Calculated properties

[RPBE//r2SCAN+rVV10] fluorinated bixbyite In2O3(111), with 3.4 F per nm², ligand transfer F* + Si(CH3)3(NMe2) → NMe2* + SiF(CH3)3, which hands NMe2 to a top In atom (originally bonded to 3 O and 3 F), 1.78 nm² cell (remark: not checked against measurements; includes a rearrangement after desorption; the product has a lower form): desorption energy of the product molecule = -1.05 eV
[rev-vdW-DF2 on r2SCAN+rVV10 geometries] one Sc atom on free-standing monolayer 1H-WS2 with two S vacancies, one in each face and as close as they can be (remark: not checked against measurements): activation energy for penetration of the sheet from the site where it lands = 5.10 eV
[HSE06 on r2SCAN geometries] amorphous In-Ga-Zn oxide (In:Ga:Zn = 2:1:2), O atom (bonded to 2 In and 1 Zn; 3.67 Å from the defect) at interstitial H (charge -1; as a hydroxyl; nearest metals Zn at 2.3 Å, Zn at 2.4 Å, In at 2.5 Å, In at 2.7 Å and In at 3.3 Å) (remark: such values missed their lab check; a learned potential made the glass; metals trap two of the electrons, and in HSE06 such forms are almost never as stable as charge +1; includes a lasting rearrangement of the glass): ¹⁷O quadrupole coupling C_Q (eQV_zz/h) = 3.72 MHz
[ωB97X-D3(BJ)] protolysis reaction TiI₄(g) + (CH₃)₂NNH₂(g) → Ti(CH₃N(CH₃)NH)I3(g) + HI(g): Ti–I interatomic distance for the bond that reacts in the first reactant = 2.49 angstrom, first-reactant Mayer bond order for the Ti–I bond that undergoes reaction = 1.33, q_Hirshfeld(Ti) in the first reactant = 0.17 e, separation between the H and N atoms of the second reactant's reacting bond = 1.01 angstrom, Mayer bond order of the reacting H-N bond in the second reactant = 0.99
[r2SCAN+rVV10] a 4-layer stack of InSe in AbbA BccB AbbA BccB stacking, sites lettered from the bottom, anions in capitals (remark: not checked against measurements): layer-projected weight of the conduction band minimum (CBM) on layer 1 from the bottom = 20 %, layer-projected weight of the conduction band minimum (CBM) on layer 2 from the bottom = 31 %, layer-projected weight of the conduction band minimum (CBM) on layer 3 from the bottom = 29 %, layer-projected weight of the conduction band minimum (CBM) on layer 4 from the bottom = 20 %
[r²SCAN] monoclinic ZrO2 [P21/c], Mg on Zr's site, charge -2: Mg self-force constant along the softest principal axis = 6.1 eV/Å², on-site force constant of Mg along the intermediate principal axis = 7.2 eV/Å², maximum principal value of the onsite force-constant tensor Φii of the magnesium atom = 8.9 eV/Å²
[transition-state theory with Eckart tunneling on PBE0-D3(BJ)//ωB97X-D3(BJ)] the gas-phase protolysis WF6 + (CH3)3CNH2 → W((CH3)3CNH)F5 + HF (remark: the same calculation in ωB97M-V missed its lab check on rates): log10 k_HPL at 100 °C (k in cm³/molecule/s) = -27.7, log10 k_HPL at 200 °C (k in cm³/molecule/s) = -25.1, log10 k_HPL at 300 °C (k in cm³/molecule/s) = -23.3, log10 k_HPL at 400 °C (k in cm³/molecule/s) = -22.1
[r2SCAN+rVV10//rev-vdW-DF2] formation of adsorbed atomic Zn and adsorbed N(CH₃)₂ from Zn(N(CH₃)₂)* on W(110) (remark: the same calculation in rev-vdW-DF2 missed its lab check): forward activation barrier from the adsorbed reactant = 0.16 eV
[HSE06 on r2SCAN geometries] low-density non-crystalline InGaZnO₄ (mass density 5.24 g/cm³), O atom (bonded to 2 In and 1 Ga; 2.86 Å from the defect) at interstitial H (charge -1; as a hydroxyl; nearest metals In at 2.6 Å, In at 2.6 Å, Ga at 2.7 Å, Ga at 2.8 Å and In at 2.8 Å) (remark: such values missed their lab check; a learned potential made the glass; metals trap two of the electrons, and in HSE06 such forms are almost never as stable as charge +1): ¹⁷O quadrupole coupling C_Q (eQV_zz/h) = 4.18 MHz
[rev-vdW-DF2] the reaction SiCl3* → SiCl2* + Cl* on Si-terminated CoSi2(111) (remark: not checked against measurements): ΔE of reaction with adsorbates at infinite separation = 0.09 eV
[rev-vdW-DF2] pristine TiN(100), ordered monolayer of the alkyne C10H18 (R-C≡CH → RCC* + ½ H2, R = octyl), grafting density 3.2 molecules/nm², 2 per simulation cell (remark: not checked against measurements): reaction energy per molecule relative to the uncoated surface and gas-phase molecules (negative = favorable) = -0.87 eV, ΔE_rxn per unit area (vs uncoated surface + gas, negative if exothermic) = -2.8 eV/nm², surface work function prior to functionalisation = 3.19 eV
[r2SCAN+rVV10] C2/m β-Ga₂O₃ as a free-standing (2̄01) film of 6 cation layers, indices based on a 12.2 × 3.0 × 5.8 Å unit cell, 2×1 supercell, coverage of 4 H₂O per 45 Å² on each side (remark: the same calculation in HSE06 missed its lab check; some molecules are loosely bound and turn easily; sensitive to the arrangement of H; the k-mesh can miss a band edge): E_vac − E_VBM(bulk) averaged over both surfaces = 7.11 eV
[HSE06 on r2SCAN geometries] non-crystalline In–Ga–Zn oxide with [In]:[Ga]:[Zn] = 1:2:1, O atom (bonded to 1 In, 2 Ga and 1 Zn at 1.85 to 2.24 Å) (the higher in coupling of 2 such), defect-free, melt-quenched sample 1 (remark: such values missed their lab check; a learned potential made the glass; the sign means little, as η is near 1): ¹⁷O quadrupole coupling C_Q (eQV_zz/h) = 2.91 MHz
[r2SCAN+rVV10//rev-vdW-DF2] cyclo[CH(SiH2)CHCHCHCH] adsorbed on Si-terminated C54-TiSi2(111) (remark: the same calculation in rev-vdW-DF2 missed its lab check): E_form (ref. SiH₄(g), CH₄(g), H₂(g)) = 6.02 eV
[LDA] 1L-Ga₂Se₃ (α-In₂Se₃ type), under -1% biaxial strain, relaxed from a polar initial structure, fourfold-coordinated metal at the bottom and sixfold-coordinated metal on top (remark: not checked against measurements): absolute VBM position (referenced to the vacuum above) = -6.076 eV, conduction-band minimum (CBM) measured from the upper-surface vacuum level = -5.072 eV
[ωB97M-V//r2SCAN+rVV10] 4H-SiC(0001), with one OH on each top Si atom, reaction O-H* + SiMe3(NMe2) → O-SiMe3* + HNMe2 (first ligand exchange), 0.98 nm² simulation cell (remark: r2SCAN+rVV10 missed its lab check on barriers; on the hexagonally stacked one of this polytype's two terraces): transition-state energy relative to the adsorbed state = 1.69 eV, TS energy vs. separated reactants = 1.04 eV, barrier for the back reaction of the adsorbed products = 2.17 eV, effective energy barrier including the desorption step (largest climb from any state to any later state) = 1.69 eV
[rev-vdW-DF2//r2SCAN+rVV10] (111) SrF₂, reaction Sr* + 2 F* + 2 H2(g) → Sr vacancy + SrH2(g) + 2 HF(g) at a top Sr atom (originally bonded to 7 F), in-plane supercell area: 1.29 nm2 (remark: r2SCAN+rVV10 missed its lab check on which materials etch): net reaction energy per atom removed = 10.81 eV
[r2SCAN+rVV10 on rescaled rev-vdW-DF2 geometries] S in place of one Si atom in the top plane of the Si-terminated MnP-type RhSi(011) surface, axes b < a < c (remark: the same calculation in rev-vdW-DF2 missed its lab check on pure metals): formation energy of substitutional S on the Si site relative to H₂S(g) − H₂(g) and Si(s) = -0.19 eV
[PBEsol on rescaled r2SCAN geometries] cubic Al [Fm3̄m], Ru-F complex (substitutional Ru and off-center substitutional F on two Al sites), supercell of 108 sites, pair distance 3.44 Å, ideal sites 4.88 Å apart, 2 shared host neighbours, F with 3 neighbouring Al (remark: the same calculation in r2SCAN missed its lab check on indium's pairs in Cu and Ag; takes r2SCAN's k-mesh correction, which is too large for this functional; may include binding to the vacancy beside F; may not be converged with the k-mesh): binding energy of the complex (positive if association is favoured) = 0.172 eV
[PBEsol ΔSCF on r2SCAN geometries] HfSiO4 [I41/amd], F on O's site, charge +1, atom: Hf with 7 O at 2.03 to 2.29 Å and 1 F at 2.28 Å, 2.3 Å from the defect (remark: such values missed their lab check, which had only other elements; the frozen core may make Hf's shifts 10 to 20% too large): Hf 4f core-level shift relative to the perfect crystal = 0.57 eV
[CCSD(T)//PBE0-D3(BJ)] gas-phase reaction GeCl3(OEt) → GeHCl3 + MeCHO (remark: not checked against measurements): ΔH_298K for the reaction = 102.9 kJ mol⁻¹
[PBE0-D3(BJ)/SMD//B3LYP-D4 with no outer waters] aqueous half-reaction [CuO(H2O)4]⁺ + H2O + H⁺ + e⁻ ⇌ [Cu(OH)(H2O)5]⁺ (remark: the same calculation in ωB97M-V/SMD missed its lab check; the method's mean absolute error on like measurements is 0.38 V): standard reduction potential vs. SHE = 2.31 V
[r²SCAN] orthorhombic MgAlSi [Pnma] (remark: not checked against measurements): fraction of the Fermi surface area on open sheets = 92 %, closed hole pocket share of the Fermi surface area = 4 %, Se,closed/SFS (area ratio, closed electron pockets to total Fermi surface) = 4 %
[PBEsol ΔSCF on HSE06 geometries] amorphous Al2O3 on amorphous InGaZn4O7, Zn atom (bonded to 3 O at 1.86 to 1.95 Å; 3.1 Å from the defect's centre; 1.6 Å into the amorphous InGaZn4O7 from the interface) at an O vacancy with 2 N in place of 2 O beside it (charge +3; spin moment 1 μB; 1.3 Å into the amorphous Al2O3 from the interface) in a stack (remark: atoms' shifts narrowly missed their lab check; one small model of the interface; includes a wider rearrangement of the stack; atoms move off their sites): zinc 2p chemical shift excluding final-state screening, referred to the average photoemission line inside the amorphous InGaZn₄O₇ film without the defect = 1.32 eV, ΔBE(Zn 2p), final-state component, w.r.t. avg. BE inside defect-free a-InGaZn₄O₇ = -0.14 eV